Simulation summary

r²SCAN+rVV10 run on LaZnAsSe (space group R-3m) finished: stiffness coefficient c11 = 89.6 GPa, stiffness coefficient c12 = 29.6 GPa, stiffness coefficient c13 = 22.5 GPa, stiffness coefficient c33 = 35.7 GPa, stiffness coefficient c44 = 12.1 GPa, stiffness coefficient c14 = 0.6 GPa
DFT-r2SCAN run on ZrRuP (space group Pnma) finished: stiffness coefficient c11 = 351 GPa, stiffness coefficient c12 = 156 GPa, stiffness coefficient c13 = 137 GPa, stiffness coefficient c22 = 339 GPa, stiffness coefficient c23 = 168 GPa, stiffness coefficient c33 = 378 GPa
DFT-r2SCAN run on Ag2PdIrF8 (space group P-1) finished: stiffness coefficient c11 = 34.8 GPa, stiffness coefficient c12 = 31.7 GPa, stiffness coefficient c13 = 27.9 GPa, stiffness coefficient c22 = 48.9 GPa, stiffness coefficient c23 = 36.2 GPa, stiffness coefficient c33 = 86.1 GPa
r²SCAN+rVV10 run on Sr2SnSbAs (space group P21/m) finished: stiffness coefficient c46 = -4.5 GPa